Computed values

C₂₀H₂₈Cu₃N₄O₁₆ (space group P-1, No. 2)
functional: r²SCAN+rVV10
effective density of valence states at 300 K: 3e+20 per cm³
distance to the next valence band of its spin: 0.18 eV
distance to the valence top of the other spin: 0.34 eV

Ca2YMoO6 (space group P21/c)
functional: r²SCAN+U
effective density of valence states at 300 K: 5.2e+19 per cm³
distance to the next valence band of its spin: 0.17 eV
distance to the valence top of the other spin: 1.85 eV